Simulation summary

compound & space group & case & method & remark & result \\
\hline
Pb2InTaO6 & P4/mmm, No. 123 & - & r²SCAN+rVV10 & doubtful & directional harmonic mean hole mass ⟨1/mh*⟩⁻¹ 0.666 m_e \\
PbSnSSe & Amm2, No. 38 & -3% [100] uniaxial strain, lateral dimensions fixed & r²SCAN+rVV10 & doubtful & directional harmonic mean hole mass ⟨1/mh*⟩⁻¹ 0.153 m_e \\
MgHgSnGeO6 & R3 & - & LDA & doubtful & directional harmonic mean hole mass ⟨1/mh*⟩⁻¹ 2.212 m_e \\
SiCO4 & P21, No. 4 & - & PBEsol & - & directional harmonic mean hole mass ⟨1/mh*⟩⁻¹ 2.507 m_e; Hill shear modulus 66.82 GPa; E_VRH 145.6 GPa \\